DFT results

Within r²SCAN with HSE06 band edges, a Pm dopant on a La site in orthorhombic LaTa<sub>3</sub>O<sub>9</sub> (space group Pnma, orthorhombic) (in the growth limit that most favours this defect) (remark: further charges may be stable) is found to have a ΔH<sub>f</sub> (E<sub>F</sub> = E<sub>VBM</sub> + E<sub>g</sub>/2) of 0.14 eV. A (11-20) slab of rhombohedral manganese(II) carbodiimide (MnCN<sub>2</sub>) (space group R-3m, rhombohedral) (outermost layer MnCN<sub>2</sub>, subsurface MnCN<sub>2</sub>, from the bulk band edges) was studied in DFT-r2SCAN, where its EA equals 2.61 eV. hexagonal SrRu<sub>2</sub>O<sub>6</sub>(0001) surface (space group P6<sub>3</sub>/mcm, hexagonal) (outermost layer half a layer of Sr, subsurface 3 O) was studied in DFT-r2SCAN, where its atom-projected moment m of the Ru atoms closest to the surface equals 1.34 μ_B. Interstitial Pt diffusion in hexagonal boron nitride (q=0) was studied in DFT-r2SCAN, where its energy barrier for migration within the (0 0 1) plane equals 0.27 eV. An In dopant on a Cd site in spinel CdSc<sub>2</sub>Se<sub>4</sub> (in the growth limit that most favours this defect) was studied in r²SCAN+rVV10 with HSE06 band edges, where its charge-state +1 formation energy (E<sub>F</sub> at the VB maximum) equals -0.99 eV and its charge-state 0 formation energy (E<sub>F</sub> at the VB maximum) equals 0.35 eV. Within r²SCAN with HSE06 band edges, a vanadium monovacancy in monoclinic TaVO<sub>5</sub> (space group P2<sub>1</sub>/c, monoclinic) (Wyckoff position 4e (0.15, 0.74, 0.56), at the chemical potential limit most favorable to the defect) is found to have a charge-state -4 formation energy (E<sub>F</sub> at the VB maximum) of 16.76 eV and a charge-state -5 formation energy (E<sub>F</sub> at the VB maximum) of 18.79 eV. Within r²SCAN+rVV10 with HSE06 band edges, a vanadium dopant on a Mg site in orthorhombic Rb<sub>2</sub>Mg<sub>5</sub>As<sub>4</sub> (space group Cmcm, orthorhombic) (crystallographic site 8f, atomic coordinates (0, 0.36, 0.61)) is found to have a charge-state transition level (+2/+1) referenced to the VBM of 0.31 eV, a charge-state transition level (+2/+1) under the CBM of 1.79 eV, a charge-state transition level (+1/0) referenced to the VBM of 0.76 eV, a charge-state transition level (+1/0) under the CBM of 1.35 eV, a charge-state transition level (0/-1) referenced to the VBM of 1.98 eV and a charge-state transition level (0/-1) under the CBM of 0.13 eV. Within r²SCAN with HSE06 band edges, a Mg-on-Al antisite in pyrope (Mg<sub>3</sub>Al<sub>2</sub>Si<sub>3</sub>O<sub>12</sub>) (remark: further charges may be stable) is found to have a charge-state transition level (0/-1) referenced to the VBM of 1.59 eV and a charge-state transition level (0/-1) under the CBM of 5.47 eV. Within DFT-r2SCAN, hexagonal Sm<sub>2</sub>Mn<sub>12</sub>P<sub>7</sub>(10-10) surface (space group P-6, hexagonal) (outermost layer Mn, subsurface P and Sm and, on the other side, outermost layer MnP, subsurface Mn) is found to have a mean surface energy γ of 1.49 J m-2 and a mean direction-averaged surface stress (tensile positive) of 0.0 N/m. Within DFT-r2SCAN, tetragonal Y<sub>11</sub>Sn<sub>10</sub>(001) surface (space group I4/mmm, tetragonal) (outermost layer half a layer of Sn, subsurface 4 Y) is found to have an isotropic surface stress f (tensile positive) of 1.6 N/m. hexagonal Ba<sub>2</sub>Mn<sub>2</sub>Sb<sub>2</sub>O(0001) surface (space group P6<sub>3</sub>/mmc, hexagonal) (outermost layer BaO, subsurface Mn, from the bulk band edges) was studied in r²SCAN+rVV10, where its E<sub>vac</sub> − E<sub>VBM</sub> equals 1.90 eV. Within DFT-r2SCAN, cubic Laves phase YCo<sub>2</sub>(110) surface (outermost layer half a layer of Co, subsurface YCo) is found to have an outward relaxation of surface Co atoms relative to the slab center of -0.33 Å. Within r²SCAN with HSE06 band edges, a N dopant on an O site in wolframite-type magnesium wolframate (Wyckoff position 4g (0.28, 0.39, 0.06)) (remark: further charges may be stable) is found to have a spectral width of the emission at room temperature (e⁻ capture, initial q = 0) of 0.71 eV. Within r²SCAN with HSE06 band edges, a S monovacancy in orthorhombic CoSbS<sub>3</sub> (space group Pnma, orthorhombic) (4c site (0.28, 0.25, 0.21), most favorable growth conditions for this defect) (remark: further charges may be stable) is found to have a ΔH<sub>f</sub> (E<sub>F</sub> = E<sub>VBM</sub> + E<sub>g</sub>/2) of 1.23 eV. orthorhombic Y<sub>3</sub>In<sub>5</sub>(111) surface (space group Cmcm, orthorhombic) (outermost layer Y, subsurface Y and 2 In) was studied in DFT-r2SCAN, where its isotropic surface stress f (tensile positive) equals 1.3 N/m. Within r²SCAN+rVV10, Ag(NO3)2 (space group P21/c) is found to have a volume magnetization μ<sub>0M</sub> of 0.11 T. Within r²SCAN+rVV10, orthorhombic ZrSnSe<sub>3</sub>S (space group Pmn2<sub>1</sub>, orthorhombic) is found to have a calculated bandgap energy of 0.00 eV. Within r²SCAN with HSE06 band edges, a Bi dopant on a Ga site in rhombohedral IGZO (ZnInGaO<sub>4</sub>) (space group R3m, rhombohedral) (remark: further charges may be stable) is found to have a charge-state transition level (+1/0) referenced to the VBM of 1.52 eV and a charge-state transition level (+1/0) under the CBM of 1.49 eV. Within DFT-HSE06, monoclinic Ge<sub>4</sub>Te<sub>3</sub>Se(001) surface (space group P2/c, monoclinic) (outermost layer 2 Ge, subsurface Te<sub>3</sub>Se, from the bulk band edges) is found to have an EA of 3.72 eV. Within r²SCAN with HSE06 band edges, Mo on V's site in ZnV2O6 (space group Pbcn) is found to have a number of unpaired electrons per defect of charge +1 of 0.00 and a number of unpaired electrons per defect of charge 0 of 1. double perovskite Sr<sub>2</sub>CaReO<sub>6</sub>(010) surface (outermost layer O, subsurface O and Sr) was studied in DFT-r2SCAN, where its outward relaxation of surface O atoms relative to the slab center equals -0.32 Å. triclinic SrMn<sub>2</sub>(PO<sub>4</sub>)<sub>2</sub>(100) surface (space group P-1, triclinic) (outermost layer SrMn, subsurface O, O, O, O and MnPO<sub>3</sub> and, on the other side, outermost layer Sr, subsurface Mn) was studied in r²SCAN+U, where its mean surface energy γ equals 0.75 J m-2, its occupied surface-state energy relative to the VBM equals 0.34 eV and its mean direction-averaged surface stress (tensile positive) equals -0.1 N/m. Within r²SCAN with HSE06 band edges, an Al dopant on a Hf site in triclinic Hf<sub>3</sub>ZrO<sub>8</sub> (space group P-1, triclinic) (Wyckoff position 2i (0.22, 0.21, 0.98), at the chemical potential limit that most favours the defect) is found to have a ΔH<sub>f</sub> (E<sub>F</sub> = E<sub>VBM</sub> + E<sub>g</sub>/2) of 1.17 eV. A F dopant on an O site in cubic Ge(SeO<sub>3</sub>)<sub>2</sub> (space group Pa-3, cubic) was studied in r²SCAN with HSE06 band edges, where its FWHM at room temperature of the luminescence from hole capture by a centre of charge 0 equals 0.72 eV.